DFT results

GFN1-xTB (tight binding) gives Ti4O5 (I4/m) (-2% biaxial strain in the (001) plane) a density of electronic states g(E) within roughly 0.2 eV on either side of the Fermi level of 2.216 states/eV per atom, a strain energy per atom of 3.066 meV per atom and an average in-plane normal stress (+ tensile, − compressive) of 0.310 GPa.
PBEsol+D3(BJ) predicts that In2GaAl2BAs6 (P1) (Cm order with 50% unlike pairs) (remark: doubtful: it includes the strain energy of another functional's geometry) has a total energy with respect to the Cm configuration with 30% unlike-atom pairs of -2.732 meV per atom.
PBEsol gives orthorhombic NbGa (Pnma) a θD from the mean sound velocity of 439.1 K.
r2SCAN predicts that triclinic Li2GeTe3 (P1) has a polycrystalline P-wave velocity of 2.549 km/s, a polycrystalline shear wave velocity of 1.381 km/s and a θD from the mean sound velocity of 148.6 K.
HSE06 predicts that NbB12 (Fm-3m) has a theoretical bandgap energy of 0.0 eV.
HSE06 gives rhombohedral BaLa2PbO6 (R-3) a theoretical min. direct gap of 4.359 eV and a median of the optical transition energies of 9.530 eV.
PBEsol gives Ag5S2Cl (C2/m) a formation energy of -0.1 eV per atom.
PBEsol predicts that BaCeFe2O6 (P4/mmm) (remark: doubtful) has a formation energy of -2.3 eV per atom.
r2SCAN+D3(BJ)-ATM predicts that tetragonal Ba2Pt2Pd2P3 (I-4m2) has a formation energy of -1.0 eV per atom.
WC predicts that monoclinic Zn4HgS2Te3 (Cm) has a harmonic mean of the directional hole effective masses of 0.408 m0.
PBEsol gives CaF2-type NiSi2 (remark: without LO-TO splitting) a highest phonon wavenumber at q = 0 (without LO–TO splitting) of 330 cm⁻¹.
HSE03 gives tetragonal RbCd4Bi3 (P4/mmm) a theoretical bandgap energy of 0.0 eV.
r2SCAN gives tetragonal Lu2Pt2In (P4/mbm) (remark: without LO-TO splitting) a highest phonon wavenumber at q = 0 (without LO–TO splitting) of 146 cm⁻¹.
HISS gives cubic W3Au (Pm-3n) ([111] axis strained uniaxially by -0.8%) a strain energy per atom of -0.287 meV per atom and a uniaxial normal stress (compression negative) of 0.651 GPa.
HSE06+BSE predicts that GdAlH6 (R-3m) (remark: doubtful) has a binding energy of the lowest zero-momentum exciton of 0.283 eV, a first bright exciton energy EX of 3.275 eV and a n at 589 nm including e–h interaction of 2.759.
PBEsol predicts that rhombohedral K3Ag3SbAs (R3m) (at 6 gigapascals) has an atomic volume of 24 Å³/atom.
LDA gives hexagonal Mg2Sc2O5 (P6_3/mmc) (remark: doubtful: it includes the strain energy of another functional's geometry) a formation energy of -3.4 eV per atom.
PET-OMat-S (machine-learned potential) gives tetragonal Cr2FePt9 (P4/mmm) a second-order elastic constant C44 of 109.1 GPa, an isotropic Poisson ratio (VRH) of 0.301, a polycrystalline P-wave velocity of 4.073 km/s, a polycrystalline shear wave velocity of 2.175 km/s and a θD from the mean sound velocity of 293.7 K.
PBEsol gives elpasolite Cs2NaYbCl6 ((001) in-plane biaxial strain of -2.4%) an atomic volume of 28 Å³/atom.
HSE06 predicts that tetragonal IrPtAg2Al4 (P4mm) ([100] axis strained uniaxially by -1.5%) has an atomic volume of 15 Å³/atom.
DD-r2SCANH gives CaMnF6 (Fm-3m) a magnetization M of 0.4 Bohr magnetons per atom.
r2SCAN gives CuFeBr2I2 (P1) a lattice parameter a of 6.003 angstrom, a lattice constant b of 6.027 angstrom, a lattice parameter c of 6.886 angstrom, a density of 4.381 g/cm^3 and an average nearest-neighbor distance of 2.445 angstrom.
SevenNet-0 (machine-learned potential) predicts that tetragonal BeCu2PbS4 (I-42m) (remark: without LO-TO splitting) has a highest phonon wavenumber at q = 0 (without LO–TO splitting) of 523 cm⁻¹.
LDA predicts that TiZnAl (P63/mmc) (+2% uniaxial strain along [1-100]) (remark: doubtful) has a density of electronic states g(E) within roughly 0.2 eV on either side of the Fermi level of 0.505 states/eV per atom.
r2SCAN+D3(BJ) predicts that hexagonal GaS (uniaxial ε_[11-20] = +1.5%, ε⊥ = 0) has an average electron effective mass of 0.45 m0.
PBEsol gives cubic Li3N (Pm-3m) a median of the optical transition energies of 3.360 eV.
rev-vdW-DF2 gives orthorhombic V2Se5 (Pmmn) a median of the optical transition energies of 1.421 eV.
HSE06 predicts that orthorhombic Pb3STe2 (Immm) ((010) in-plane biaxial strain of +1.5%) has a longest Pb bond length in the first coordination shell of 3.319 angstrom and an out-of-plane strain normal to (010) of -0.245 %.
PBEsol+D3(BJ) predicts that rhombohedral NaCdI3 (R-3) (+2% biaxial strain in (0001), no Poisson relaxation) has a theoretical bandgap energy of 2.2 eV.
LDA predicts that tetragonal V2MnAl (P4_2/mmc) has an atomic volume of 12 Å³/atom.
rev-vdW-DF2 predicts that trigonal HfZrVS6 (P3m1) (strained +2.25% in shear between [11-20] and [1-100]) has a maximum site-projected spin moment of 1.116 μB, a strain energy per atom of 1.697 meV per atom and a shearing stress (τ) of 1.179 GPa.
MGGAC predicts that CaCoNiGe2 (I-4m2) (-1% biaxial strain in the (001) plane) has a magnetization M of 0.2 Bohr magnetons per atom.